Calculated properties

1. CuIn$_2$Se$_4$ (space group I$\bar{4}$), (100)-oriented surface: r2SCAN+rVV10 ionization energy 4.91 eV
2. yttrium scandium aluminum garnet (Y$_3$Sc$_2$Al$_3$O$_{12}$) (space group Ia$\bar{3}$d), (110)-oriented surface: DFT (r2SCAN) ionization energy 4.56 eV
3. Ba$_2$TeO$_5$ (space group C2/c), (10$\bar{1}$)-oriented surface: r2SCAN+rVV10 ionization energy 3.87 eV
4. Sr$_3$Ga$_4$O$_9$ (space group P$\bar{1}$), (100)-oriented surface: DFT (r2SCAN) ionization energy 5.33 eV
5. Na$_2$GeTeO$_6$ (space group P$\bar{3}$1c), (0001)-oriented surface: DFT (r2SCAN) ionization energy 5.19 eV
6. P4O7S (space group P-1), (01-1) surface: r2SCAN+rVV10 ionization energy 7.06 eV
7. gold(III) sulfide (Au$_2$S$_3$) (space group Fdd2), (010)-oriented surface: r2SCAN+rVV10 ionization energy 5.29 eV
8. Nb$_2$Ni$_3$Se$_8$ (space group Pbam), (110)-oriented surface, nonmagnetic calculation: DFT (r2SCAN) ionization energy 5.32 eV